Ir1 Ni1 Sn8 [C222] / r2SCAN meta-GGA (remark: doubtful) / average DOS within approximately ±0.2 eV of the Fermi level: 0.342 states/eV per atom
Bi-IV [Cmce], -3% uniaxial strain along [010], other dimensions held / DFT (PBEsol) / average DOS within approximately ±0.2 eV of the Fermi level: 0.554 states/eV per atom / uniaxial stress (tension positive): -2.694 GPa
Cu2SnTe3 [Imm2], at 1 GPa / DFT (PBEsol) / average DOS within approximately ±0.2 eV of the Fermi level: 0.142 states/eV per atom
TiAg [P4/mmm] / DFT (PBEsol) / average DOS within approximately ±0.2 eV of the Fermi level: 1.198 states/eV per atom / average Fermi velocity: 3.941 10⁵ m/s / shear modulus (VRH average): 40.49 GPa / Hill-averaged Young's modulus: 109.9 GPa / C11: 158.6 GPa / C12: 112.2 GPa
As4 Ca1 Ir4 La1 [P4/mmm] / DFT (PBEsol) / average DOS within approximately ±0.2 eV of the Fermi level: 0.533 states/eV per atom
Co1 Mg2 Zn3 [R-3m], +3.6% shear strain between [11-20] and [1-100] / AM05 / average DOS within approximately ±0.2 eV of the Fermi level: 0.519 states/eV per atom
CoPt2Pd [P4/mmm] / r2SCAN meta-GGA / average DOS within approximately ±0.2 eV of the Fermi level: 0.830 states/eV per atom / average Fermi velocity: 4.752 10⁵ m/s / spin polarization ratio near the Fermi energy: -46.52 % / largest local spin magnetic moment μ_spin: 2.215 μ_B
Cr1 Fe1 Se6 Sr2 [Fm-3m], at 2 GPa / DFT (PBEsol) / average DOS within approximately ±0.2 eV of the Fermi level: 0.909 states/eV per atom / spin polarization ratio near the Fermi energy: 14.09 % / largest local spin magnetic moment μ_spin: 2.721 μ_B
Ga1 Pd1 Pt2 Sc4 [R-3m], -1.5% uniaxial strain along [0001] / HISS / average DOS within approximately ±0.2 eV of the Fermi level: 0.453 states/eV per atom
Sr2Ni2As2N [C2/m], +2% uniaxial strain along [001] / HISS / average DOS within approximately ±0.2 eV of the Fermi level: 0.405 states/eV per atom
O2 Y1 [P4_2/mnm] / r2SCAN meta-GGA / average DOS within approximately ±0.2 eV of the Fermi level: 1.774 states/eV per atom / total energy with respect to the C2/m structure: 560.0 meV per atom
B6 Mg1 V2 [P6/mmm] / GAM / average DOS within approximately ±0.2 eV of the Fermi level: 0.261 states/eV per atom
Al1 Ni4 Ru3 [Pmmm], +1.5% biaxial strain in the (001) plane, other dimensions held / DFT (PBEsol) / average DOS within approximately ±0.2 eV of the Fermi level: 1.213 states/eV per atom / energy relative to the unstrained structure: 8.573 meV per atom / half-trace of the in-plane stress tensor (compression negative): 7.631 GPa
Al1 Co2 Ni1 [Fm-3m], +0.8% uniaxial strain along [111] / BEEF-vdW / average DOS within approximately ±0.2 eV of the Fermi level: 0.805 states/eV per atom / average Fermi velocity: 2.609 10⁵ m/s / spin polarization ratio near the Fermi energy: -40.61 % / largest local spin magnetic moment μ_spin: 1.134 μ_B / energy relative to the unstrained structure: 0.718 meV per atom / uniaxial stress (tension positive): 2.675 GPa
Co3CuInBi [P3m1] / DFT-LDA (remark: doubtful: the smearing may have much effect on the result) / average DOS within approximately ±0.2 eV of the Fermi level: 1.025 states/eV per atom / spin polarization ratio near the Fermi energy: 3.94 % / largest local spin magnetic moment μ_spin: 0.072 μ_B
As1 Fe1 Pd1 [P4/nmm], on the lattice of FePdP / HSE06 hybrid DFT / average DOS within approximately ±0.2 eV of the Fermi level: 0.317 states/eV per atom / spin polarization ratio near the Fermi energy: 26.21 % / largest local spin magnetic moment μ_spin: 2.198 μ_B